{"compound": "Ga2GeO5", "space_group": "No. 63", "method": "derived from the RPA on formation and cohesion (on r²SCAN's orbitals)", "formation energy per O atom by the RPA [eV]": -3.18}
{"compound": "Ca2SiB2O7", "space_group": "No. 113", "method": "derived from the RPA on formation and cohesion (on r²SCAN's orbitals)", "formation energy per O atom by the RPA [eV]": -5.35}
{"compound": "CaAlO(BO3)", "space_group": "No. 37", "method": "derived from the RPA on formation and cohesion (on r²SCAN's orbitals)", "formation energy per O atom by the RPA [eV]": -5.59}